Computed values

We ran r2SCAN meta-GGA on La2TiPdAs2O2 in P-4m2, no. 115 and found that its magnitude of the Ti quadrupole coupling constant is 20.5 MHz, its highest-frequency Ti NQR line is 4.39 MHz, its electric field gradient (EFG) Vzz at arsenic nuclei is 10.4 ×10²¹ V/m², its ηQ(As) is 0.12, its magnitude of the As quadrupole coupling constant is 78.3 MHz and its highest-frequency As NQR line is 39.2 MHz.
When CsZnO in Immm, no. 71 is calculated with r²SCAN+rVV10, the magnitude of the Zn quadrupole coupling constant is 53.2 MHz, the highest-frequency Zn NQR line is 15.6 MHz, the electric field gradient (EFG) Vzz at oxygen nuclei is -1.93 ×10²¹ V/m², the ηQ(O) is 0.86, the magnitude of the O quadrupole coupling constant is 1.19 MHz and the highest-frequency O NQR line is 0.323 MHz.